We ran HISS on tin on the germanium site in Rh3Ge2 (P-3m1) (substituted fraction x = 1/12) (remark: doubtful) and found that its density of states within about 0.4 eV of the Fermi energy is 0.222 states/eV per atom.
We ran r2SCAN on lead on the niobium site in NbPt2 (Immm) (substituted fraction x = 1/9) and found that its density of states within about 0.4 eV of the Fermi energy is 0.574 states/eV per atom.
We ran BEEF-vdW on Sc2Co3CuAu3 (Cm) and found that its density of states within about 0.4 eV of the Fermi energy is 0.709 states/eV per atom, its spin polarization ratio near the Fermi energy is -32.97 % and its max. atomic spin moment ms is 1.421 Bohr magnetons.
We ran r2SCAN+D3(BJ) on a neutral vacancy on the sulfur sublattice (site 3 of 7) in NbW3S7Se (P3m1) (36 atoms per supercell) and found that its density of states within about 0.4 eV of the Fermi energy is 0.210 states/eV per atom.
When W substituting for Pd in delta-Pd2Al3 (P-3m1) (1 in 18) is calculated with rev-vdW-DF2, the density of states within about 0.4 eV of the Fermi energy is 0.324 states/eV per atom.
When Pt5Ni3Si8 (Pm) is calculated with BLYP, the density of states within about 0.4 eV of the Fermi energy is 0.273 states/eV per atom.
When manganese on the platinum site in L10 CoPt (P4/mmm) (25% Mn doping) is calculated with PBEsol, the density of states within about 0.4 eV of the Fermi energy is 1.297 states/eV per atom, the spin polarization ratio near the Fermi energy is -30.52 %, the total magnetic moment per cell is 11.28 Bohr magnetons and the max. atomic spin moment ms is 3.271 Bohr magnetons.
When gold on the platinum site in SrCaPtAl (R3m) (7.69% Au doping) is calculated with r2SCAN, the density of states within about 0.4 eV of the Fermi energy is 0.750 states/eV per atom.
When TiVMo6 (P4/mmm) is calculated with HSE06, the density of states within about 0.4 eV of the Fermi energy is 0.511 states/eV per atom.
We ran r2SCAN on tungsten on the molybdenum site in VMo2CrN4 (P-6m2) (substituted fraction x = 1/8) and found that its density of states within about 0.4 eV of the Fermi energy is 0.471 states/eV per atom.
When a neutral vacancy on the carbon sublattice (next to 1 Hf and 5 Ta) in HfTa3C4 (Cmmm) (32 atoms per supercell) is calculated with r2SCAN, the density of states within about 0.4 eV of the Fermi energy is 0.265 states/eV per atom.
When Zr6AuSn (Pm-3) is calculated with HISS, the density of states within about 0.4 eV of the Fermi energy is 0.603 states/eV per atom.